We ran DFT-r2SCAN on hexagonal sodium metaaluminate in No. 194 (using the AgAlO2 cell parameters) and found that its effective mass of electrons is 0.41 m_e.

We ran TASK on tetragonal LaNaTl2F6 in No. 87 and found that its effective mass of electrons is 0.60 m_e.

When C14H10P4 in P-1 is calculated with r2SCAN+D3(BJ), the effective mass of electrons is 1.08 m_e.

We ran DFT-PBEsol on trigonal Sr3Ga3Ge2TaO14 in No. 150 and found that its effective mass of electrons is 0.42 m_e.

We ran HSE06+D3(BJ) on monoclinic C8H8BrNSe2 in No. 4 and found that its effective mass of electrons is 2.23 m_e.

When B1 aluminum nitride (-3% strain along [110], no Poisson relaxation) is calculated with DFT-PBEsol, the effective mass of electrons is 0.37 m_e.

We ran DFT-PBEsol on tetragonal AlGaZnS4 in No. 82 ((001) in-plane biaxial strain of -1.2%) and found that its effective mass of electrons is 0.26 m_e.

We ran rVV10 on triclinic C6H12Te2 in No. 2 and found that its effective mass of electrons is 2.42 m_e.

We ran DFT-HSE06 on monoclinic AgCsS3 in No. 15 (+2% equibiaxial strain in (001), other strain components zero) and found that its effective mass of electrons is 0.59 m_e.

We ran r2SCAN+rVV10 on triclinic C6H7FO3 in No. 1 (under 1 GPa) and found that its effective mass of electrons is 2.21 m_e.

We ran HLE17 on monoclinic AlB3P3As in No. 8 and found that its effective mass of electrons is 0.38 m_e.

We ran mTASK on orthorhombic BiLi9Sb2 in No. 71 ((001) in-plane biaxial strain of -0.75%) (remark: doubtful) and found that its effective mass of electrons is 0.39 m_e.

When C10H9N3 in P-1 (at 1 GPa) is calculated with HSE06+D3 (remark: doubtful), the effective mass of electrons is 5.70 m_e.

In experiments on unstrained CdS (wurtzite, P63mc), the electron mass is 0.205 m_e (single crystal, exciton magneto-absorption). We ran r2SCAN+rVV10 on CdS in P3m1 (on the lattice of HgS) and found that its effective mass of electrons is 0.15 m_e.

When rhombohedral TiIn2CoO6 in No. 146 ((0001) in-plane biaxial strain of +1.5%) is calculated with DFT-r2SCAN (remark: doubtful: the result may have an error that comes from the set-up or the analysis), the effective mass of electrons is 0.56 m_e.

When triclinic C10H4N2S2 in No. 2 (under 2 GPa) is calculated with rVV10, the effective mass of electrons is 1.76 m_e.